CH₄ adsorbed on amorphous HfO₂ with 6.7 F per nm² (coverage 0.84 per nm², intact) was studied in rev-vdW-DF2//r2SCAN+rVV10 (remark: not checked against measurements; one small patch, and a learned potential made the glass; the surface is metastable, as it has a lower form), where its adsorbate binding energy Eb (more negative = stronger binding) equals -0.23 eV.

Within PBE0-D3(BJ)//ωB97X-D3(BJ), the gas-phase reaction Hf(N(CH3)2)3Cp + SiH(NH2)3 → HfH(N(CH3)2)2Cp + Si(NH2)3(N(CH3)2) (second reactant: a molecular model of a hydride on nitride; surface modeled: silicon nitride) (remark: not checked against measurements) is found to have a TS enthalpy at 298 K relative to separated reactants (singlet pathway, step 1 of 2) of 22.4 kJ mol⁻¹.

Within DFT-HSE06, a missing Si atom complexed with the H interstitial in zinc-blende SiGe [F4̄3m] (an ordered alloy, charge -2, spin 1/2, about Cs symmetry, nucleus: Si with 4 Ge at 2.40 Å, 6.22 Å from the atom with the most spin, mean of 2 alike) (remark: the isotropic part lacks core polarization) is found to have a smallest-magnitude principal value of the ²⁹Si hyperfine tensor of -5.34 MHz, an intermediate-magnitude principal value of the ²⁹Si hyperfine tensor of -5.63 MHz and a ²⁹Si HF tensor principal value Aii (largest in magnitude) of -8.44 MHz.

An O atom (bonded to 4 In; 2.85 Å from the defect) at an O vacancy (charge +2; the missing O was bonded to 4 In; nearest metals In at 2.3 Å, In at 2.3 Å, In at 2.5 Å, In at 3.0 Å and In at 3.2 Å) in In-Ga-O in the amorphous phase (In:Ga at. ratio 3:1) was studied in LAK on r2SCAN geometries (remark: such values missed their lab check; a learned potential made the glass; includes a lasting rearrangement of the glass; the sign means little, as η is near 1), where its ¹⁷O C_Q equals 3.01 MHz.

the reaction cyclo[C(CC)CCC(CH2)CHCH]* + O* → cyclo[C(CC)CCC(CH)CHCH]* + OH* on Ru(10-15) was studied in optB88-vdW//rev-vdW-DF2 (remark: not checked against measurements), where its energy change of the surface reaction, each species adsorbed on its own equals 0.72 eV.

Within r2SCAN on r2SCAN+rVV10 geometries, a surface O atom (bonded to Ga, and to Mo of the adsorbate; 0.5 Å below the adsorbate-free surface's top heavy atom; one of 2 alike) beside the adsorbed product of the step O-H* + O-MoO2Cl* → (O)2MoO2* + HCl (earlier: MoO2Cl2 binds at O-H and loses Cl as HCl) on amorphous InGaZnO4 with 6.9 OH per nm² (coverage 0.86 per nm²) (remark: one small patch, and a learned potential made the glass; the surface is metastable, as it has a lower form; the product may have lower forms) is found to have a ground-state QTAIM charge of O of -1.14 e, a final-state Bader charge of O, including the core-hole charge of -0.70 e and a range of initial-state O 1s core-level shifts among like atoms (max − min) of 0.08 eV.

Mo(CO)6 adsorbed on a full inhibitor layer of benzenethiol (bound by PhSH + OH* → C6H5S* + H2O; 2.7 per nm²) on amorphous Al2O3 with 7.2 OH per nm² (1.11 nm² cell) was studied in rev-vdW-DF2//r2SCAN+rVV10 (remark: not checked against measurements; one patch of a glass that a learned potential made; the slab has a lower form), where its molecular adsorption energy, E(surface + molecule) − E(surface) − E(molecule) equals -0.75 eV.

Within PBEsol ΔSCF on r2SCAN+rVV10 geometries, a C atom (in C8H25MoN4; bonded to 3 H and N; one of 8 alike) of reacted Mo(NMe2)4 (turned into C8H25MoN4 (with H from the slab, on O)) on amorphous SiO₂ surface at a coverage of 4.1 OH per nm² (coverage 0.69 per nm²) (remark: its lab check passed, but had no case like this; one small patch, and a learned potential made the glass; the surface is metastable, as it has a lower form; other products may be lower) is found to have a C 1s core ionization energy (relative to the vacuum level of the surface with no adsorbate, calibrated using one experimental peak) of 290.28 eV.

C on the O site complexed with the H interstitial in HZO [Pc] (polar orthorhombic phase, Hf and Zr in alternate (001) planes, charge +1, at a 3-fold site of O, C1 symmetry, atom: the defect's H, with 1 C and 1 Hf as neighbours) was studied in DFT-r2SCAN (remark: the structure may be metastable in r2SCAN), where its largest eigenvalue of the on-site force-constant matrix (all other atoms held fixed) equals 32.2 eV/Å², its on-site IFC (intermediate axis, other atoms fixed) equals 5.27 eV/Å², its smallest eigenvalue of the on-site force-constant matrix with all other atoms held fixed equals 2.54 eV/Å² and its harmonic zero-point energy difference (H minus D) equals 88 meV.

Within ωB97M-V//ωB97X-D3(BJ), the gas-phase dissociative ionization e⁻ + TiCl(OMe)2 → TiCl(OMe)⁺ + OCH3 + 2 e⁻ (remark: not checked against measurements; unsure, as CCSD(T) disagrees) is found to have a thermochemical onset at 0 K of 11.65 eV.

Within optB88-vdW//rev-vdW-DF2, an adlayer of tmeda on Co/Si-terminated CoSi(100) (1.56 nm² cell, tmeda: tetramethylethylenediamine) (remark: not checked against measurements) is found to have a coverage-averaged adsorption energy at 0.6/nm², per adsorbate, negative when stable of -2.12 eV, a coverage-averaged adsorption energy at 1.3/nm², per adsorbate, negative when stable of -1.77 eV and a coverage-averaged adsorption energy at 2.6/nm², per adsorbate, negative when stable of -1.64 eV.

Within PBE0-D3(BJ)/SMD//B3LYP-D4, the aqueous cleavage of the Si-H bond of Si(SiH3)3-H (a cluster model of silicon) by HF with H3O⁺ (3 further explicit waters, etchant at 1 mol/L, its parts already together, direct path with no adduct) (remark: this method missed its lab check; the change with temperature is unreliable) is found to have a log10 of the per-bond transition state theory rate in s⁻¹ at 80 °C with 1 M preformed etchant complex of -5.4.

Within transition-state theory on rev-vdW-DF2//r2SCAN+rVV10, the reaction N-H* + MoO2Cl2 → N-MoO2Cl* + HCl at a full inhibitor layer of pinacolborane (bound by HBpin + H* → BC6H12O2* + H2; 1.7 per nm²), less one molecule per cell, on amorphous Si₃N₄ with surface densities of 4.3 NH₂ and 4.3 NH per nm² (1.16 nm² cell, gas at 10 Pa) (remark: not checked against measurements; its edge-sharing tetrahedra may be unusually reactive; one patch of a glass that a learned potential made; the slab has a lower form; with estimated vibrations) is found to have a log10 of the net turnover frequency in s⁻¹ at 250 °C, neglecting competing reactions of 0.9, a log10 of the net turnover frequency in s⁻¹ at 400 °C, neglecting competing reactions of 0.7 and a log10 of the net turnover frequency in s⁻¹ at 550 °C, neglecting competing reactions of 0.5.

gaseous MoCpH(CO)2 (name: dicarbonyl(cyclopentadienyl)hydridomolybdenum) was studied in r2SCAN-D4//ωB97X-D3(BJ) (remark: not checked against measurements), where its first VDE of the corresponding monoanion equals 2.34 eV.

Within r2SCAN+rVV10, Ca-Nb co-doped wurtzite GaN with 33.3% Ca and 16.7% Nb on the cation sites (stress-free, one quasi-random Ga24Ca16Nb8N48 cell, single domain) (remark: not checked against measurements) is found to have an elastic stiffness constant C11 of 135 GPa, an elastic stiffness constant C12 of 70 GPa, an elastic stiffness constant C13 of 64 GPa, an elastic stiffness constant C33 of 97 GPa and an elastic stiffness constant C44 of 43 GPa.

Within RPBE//rev-vdW-DF2, the reaction Mo(CH2CHCH2)Cp(CO)2(g) + 18 N2O(g) → Mo(s) + 10 CO2(g) + 5 H2(g) + 18 N2(g) (remark: this method missed its lab check, putting depositions too far uphill) is found to have a ΔE_rxn (electronic) of -43.13 eV, a ΔG_rxn (200 °C, each gas at 1 bar) of -54.00 eV, a ΔG_rxn (300 °C, each gas at 1 bar) of -55.93 eV and a ΔG_rxn (400 °C, each gas at 1 bar) of -57.90 eV.

Within HSE06 on r2SCAN geometries, an O atom (bonded to 3 In and 1 Zn at 1.96 to 2.54 Å) in amorphous In-Ga-Zn-O (In:Ga:Zn = 5:1:6) (defect-free, quenched sample 2) (remark: such values missed their lab check; a learned potential made the glass) is found to have a ¹⁷O C_Q of -2.79 MHz.

Within HSE06 (relaxed in HSE06), an O vacancy holding one H in amorphous In-Ga-Zn oxide (In:Ga:Zn = 3:1:1) (mean over sites) (remark: a learned potential made the glass; not checked against measurements; the RPA puts such levels lower in energy; leaves out sites that trap nothing, so probably too deep for the whole film; some of its traps are shallow in r2SCAN, and may ionise in a larger cell) is found to have a charge-state transition level (+/-) under the CBM of -0.99 eV and a CTL (+1/-1) depth from the CBM, including any downhill hop at each charge of -1.11 eV.

The reaction Si-CH3 + H2O → Si-OH + CH4 of one molecule with one Si-CH3 bond in a-SiC:H (42 at.% H, Si₄₀C₄₄H₆₀) (at one 1.89 Å bond picked for a low product, with the attacked Si bonded to 3 C and 1 Si, and the leaving C to 3 H and 1 Si at angles of 107°, 107° and 119° to the bond) was studied in transition-state theory on r2SCAN+rVV10 (remark: not checked against measurements; the glass is a bond-switching model; no tunnelling or back reaction), where its decadic logarithm of the kinetic prefactor in s⁻¹ with the zero-point vibrational term at 900 °C equals 13.9.

The reaction PH3(g) + H* → PH2* + H2(g) (exchange with a surface group; the two bonds swap partners) at a surface Si atom at a step's edge on stepped H-covered Si(001)-(2×1) with SB steps of the nonrebonded type (4.73 nm² cell) was studied in RPBE//r2SCAN+rVV10 (remark: not checked against measurements), where its forward reaction barrier from the adsorbed state equals 2.37 eV, its transition state energy with respect to the isolated reactants equals 2.49 eV, its energy barrier of the reverse surface reaction, from adsorbed products equals 2.11 eV and its effective energy barrier including the desorption step (largest climb from any state to any later state) equals 2.49 eV.

Within r2SCAN+rVV10, indium atom replacing tin in a free-standing 1T-SnSe₂ monolayer is found to have a q at EF = E_VBM + Eg/2 of -1 e.

the aqueous conversion of [SnCl(OH)(H2O)2] (seesaw, singlet) to [SnCl(OH)(H2O)] (trigonal pyramidal, singlet) (balanced by liquid water) was studied in ωB97M-V/SMD//B3LYP-D4 with no outer waters (remark: not checked against measurements), where its standard free energy change ΔG° at 25 °C equals -5.8 kJ mol⁻¹.

the gas-phase reaction Hf(CH3)2Cp2 + Si(OH)(NH2)3 → Hf(OSi(NH2)3)(CH3)2Cp + CpH (second reactant: a molecular model of a silanol on nitride; surface modeled: silicon nitride) was studied in PBE0-D3(BJ)//ωB97X-D3(BJ) (remark: not checked against measurements), where its enthalpy of reaction at 298 K equals -3.4 kJ mol⁻¹.

a free-standing (11-20) film of 8 cation layers cut from hexagonal (P-3m1) La2O3 (indexed on a 3.9 × 3.9 × 6.1 Å cell, bare) was studied in r2SCAN+rVV10 (remark: not checked against measurements), where its γ_surf (mean of both faces) equals 1.31 J m⁻², its energy relative to the bulk hexagonal (P-3m1) phase equals 424.3 meV per cation and its absolute vacuum-level difference between the two surfaces equals 0.01 eV.

Within DFT-r2SCAN, the Si-S pair (Si on Cu's site and S on Cu's site) in Cu [Fm-3m] (108-site supercell, 3.09 Å apart, on lattice sites 2.53 Å apart, sharing no host neighbours) is found to have a d_min(S-Cu) of 2.27 Å and a distance of the sulfur atom from its nominal lattice position of 0.39 Å.

Within B2GP-PLYP-D3(BJ)//ωB97X-D3(BJ), the ionizing collision of an electron with a free ReOF₃ molecule producing ReF₃ + O⁺ + 2e (remark: not checked against measurements) is found to have a thermochemical onset at 0 K of 20.00 eV.

Within r2SCAN+rVV10, a metal-ferroelectric-metal stack of (001)-oriented P4mm KNbO₃ and Ag(001) electrodes at zero bias (17 cation planes thick, ending in KO, fcc Ag strained to fit the film, abrupt single-domain model, planes counted from the interface that the polarization points away from) (remark: not checked against measurements) is found to have an average Bader charge of the cations in cation plane 7 of 0.83 e, an average Bader charge of the cations in cation plane 8 of 2.87 e, an average Bader charge of the cations in cation plane 9 of 0.83 e, an average Bader charge of the cations in cation plane 10 of 2.87 e, an average Bader charge of the cations in cation plane 11 of 0.83 e and an average Bader charge of the cations in cation plane 12 of 2.87 e.

Within r2SCAN on HSE06 geometries, Cl on the O site complexed with a missing O atom in monoclinic zirconia (charge -2, spin 1/2, on the O site with 4 Zr at a mean 2.21 Å and the O site with 3 Zr at a mean 2.09 Å, about C1 symmetry, nucleus: Zr with 5 O at 2.13 to 2.45 Å and 1 Cl at 2.41 Å, 3.19 Å from the atom with the most spin) (remark: hardly checked against measurements for such a metal; the orbital term is left out, and may be large; the isotropic part lacks core polarization; in a test radical the isotropic part was over 25% off the all-electron value) is found to have a ⁹¹Zr anisotropic hyperfine coupling constant b (A∥ = a + 2b) of 5.60 MHz.

Within r2SCAN+rVV10, rutile TiO2 with 2 Al for Ti and 1 O vacancy in 8 formula units (lowest arrangement found, (101) film strained 50% of the way to the lattice of RuO2, space group P1) (remark: not checked against measurements) is found to have an oxygen character of the valence-band-edge states of 0.98, a Ti contribution to the conduction band minimum of 0.89 and an O contribution to the conduction band minimum of 0.09.

CH₂NH₂* → CH₂NH* + H* on the Si-terminated tetragonal WSi₂(112) surface was studied in RPBE//rev-vdW-DF2, where its forward activation barrier from the adsorbed reactant equals 1.11 eV.

Within scalar-relativistic MP2, a two-atom system of uncharged Sb and Ba in free space (lowest electronic state found, head-on collision, by centre-of-mass energy) (remark: not checked against measurements) is found to have a closest-approach distance at 1 eV of 2.365 Å, a closest-approach distance at 3 eV of 2.212 Å, a closest-approach distance at 10 eV of 1.956 Å, a closest-approach distance at 30 eV of 1.658 Å, a closest-approach distance at 100 eV of 1.317 Å and a closest-approach distance at 300 eV of 1.023 Å.

Within rev-vdW-DF2 on r2SCAN+rVV10 geometries, the reaction Si-O + H2O → Si-OH + H-O of one molecule with one Si-O bond in non-crystalline HfSiO₄ (at one 1.59 Å bond picked for a low transition state, with the attacked Si bonded to 4 O, and the leaving O to 1 Si and 1 Hf at an angle of 117° to the bond) (remark: not checked against measurements; a learned potential made the glass; other bonds change too; the search is unsure in glasses with a metal) is found to have an initial-state energy (molecule next to the bond) referenced to the free gas and the bare glass of -1.55 eV.